Simulation summary

PBEsol + harmonic transition-state theory on rescaled r2SCAN geometries and vibrations run on Pt (Fm-3m, cubic), interstitial O (O(i)) diffusion (remark: the same calculation in r2SCAN missed its lab check on diffusivities; run without spin, though r2SCAN would give the crystal moments; most of the impurity would be trapped at vacancies, so a measured diffusivity would be lower) finished: base-10 logarithm of the diffusivity D (m²/s) at 100 °C = -27.2, base-10 logarithm of the diffusivity D (m²/s) at 400 °C = -17.7, base-10 logarithm of the diffusivity D (m²/s) at 800 °C = -13.3, activation energy for diffusion from the Arrhenius slope at 400 °C = 1.58 eV, log10 D0 (D0 in m²/s, T = 400 °C) = -5.9
PBEsol + harmonic transition-state theory on rescaled r2SCAN geometries and vibrations run on TiAl (P4/mmm, tetragonal), interstitial N (N(i)) diffusion, slowest direction, parallel to [001] (remark: not checked against measurements; run without spin, though r2SCAN would give the crystal moments; reaching this path from the most stable site may cost more) finished: base-10 logarithm of the diffusivity D (m²/s) at 100 °C = -40.0, base-10 logarithm of the diffusivity D (m²/s) at 400 °C = -24.7, base-10 logarithm of the diffusivity D (m²/s) at 800 °C = -17.5, activation energy for diffusion from the Arrhenius slope at 400 °C = 2.55 eV, log10 D0 (D0 in m²/s, T = 400 °C) = -5.5
PBEsol + harmonic transition-state theory on rescaled r2SCAN geometries and vibrations run on RuAl (Pm-3m, cubic), interstitial H (H(i)) diffusion, ignoring quantum-mechanical tunneling (remark: not checked against measurements) finished: base-10 logarithm of the diffusivity D (m²/s) at 100 °C = -8.6, base-10 logarithm of the diffusivity D (m²/s) at 400 °C = -7.7, base-10 logarithm of the diffusivity D (m²/s) at 800 °C = -7.3, activation energy for diffusion from the Arrhenius slope at 400 °C = 0.15 eV, log10 D0 (D0 in m²/s, T = 400 °C) = -6.6
PBEsol + harmonic transition-state theory on rescaled r2SCAN geometries and vibrations run on WSi2 (I4/mmm, tetragonal), interstitial B (B(i)) diffusion, along [001], the fastest diffusion direction (remark: not checked against measurements; most of the impurity would be trapped at vacancies, so a measured diffusivity would be lower) finished: base-10 logarithm of the diffusivity D (m²/s) at 100 °C = -29.8, base-10 logarithm of the diffusivity D (m²/s) at 400 °C = -19.2, base-10 logarithm of the diffusivity D (m²/s) at 800 °C = -14.3, activation energy for diffusion from the Arrhenius slope at 400 °C = 1.76 eV, log10 D0 (D0 in m²/s, T = 400 °C) = -6.0